Calculated properties

With DFT-r2SCAN, we obtain for hexagonal Y3Pd2Zn3 (P-62m, hexagonal) an absorption cross section per particle volume (C_abs/V) for a small sphere immersed in water, 400 to 700 nm of 23 μm²/μm³ and an absorption cross section per particle volume (C_abs/V) for a small sphere immersed in water, 700 to 1350 nm of 4.7 μm²/μm³. Calculations on triclinic C6H16O4SSn (P-1, triclinic) with r²SCAN+rVV10 yield a C44 of 8.1 GPa, a C55 of 4.5 GPa, a C66 of 2.3 GPa, a C14 of 1.6 GPa, a C15 of -0.8 GPa and a C16 of -0.8 GPa. Calculations on monoclinic LiAg2GaF6 (P2_1/c, monoclinic) with DFT-r2SCAN yield an electron effective mass mn* (density of states) of 0.49 m_e, an electron effective density of states (Nc) at 300 K of 8.6e+18 cm^-3, an energy offset of the second conduction band from the first of 2.83 eV, a hole effective mass mp* of 8.4 m_e, a hole density-of-states effective mass of 21 m_e and a valence band effective density of states Nv at 300 K of 2.5e+21 cm^-3. Calculations on Sr4IrO6 (R-3c) with r²SCAN shifted to the HSE06 gap yield a long-wavelength refractive index of 2.30, a clamped-ion dielectric permittivity ε(∞) of 5.27, an index of refraction n for 589 nm light of 1.42, a birefringence Δn at long wavelengths of 0.273, an optical birefringence at 589 nm of 0.941 and an E_onset (direct absorption, α = 1/μm) of 1.45 eV.